Calculated properties

MgZn2S2Se [Imm2], (100) surface, 11.7 Å film by vdW-DF2 (remark: doubtful: it includes the strain energy of another functional's geometry) -> surface energy per unit area 0.53 J m⁻²
rhombohedral BaCaPtAl [R3m, rhombohedral] by HSE06 -> formation energy per atom -0.68 eV per atom
hexagonal YNi2In [P6_3/mmc, hexagonal], (10-10) facet, 7.5-Å-thick slab by r2SCAN -> surface energy per unit area 1.64 J m⁻²
Fe3Ni8 [C2/m], (110) surface, 9.5 Å film by HSE06 (remark: doubtful: the cells may be in different spin or electronic states, so their differences needn't come from the stated change) -> electronic density of states near the Fermi level (within about 0.2 eV) 0.185 states/eV per atom, spin polarisation in the vicinity of the Fermi level 20.73 %, maximum site-projected spin moment 3.407 μB
monoclinic K3LaF6 [C2/m, monoclinic] by PBEsol -> Hill-averaged shear modulus G_H 11.16 GPa, polycrystalline Young's modulus (Hill) 29.61 GPa, ν (Hill average) 0.326, polycrystalline longitudinal elastic wave velocity v_l 3.781 km/s, transverse elastic wave velocity in the polycrystal 1.921 km/s
Co3PdNi2 [P4/mmm], (110) surface, 5.3 Å film by PBEsol -> electronic density of states near the Fermi level (within about 0.2 eV) 1.602 states/eV per atom, spin polarisation in the vicinity of the Fermi level -78.92 %, maximum site-projected spin moment 2.007 μB
tetragonal Ge4SiC [I-4m2, tetragonal], neutral carbon vacancy (V_C), 30-atom supercell, elemental reference states by PBEsol -> E_form -1.17 eV
hexagonal Ca3IrIn3Ge2 [P-62m, hexagonal], (10-10) facet, 19.0-Å-thick slab by r2SCAN -> work function 3.17 eV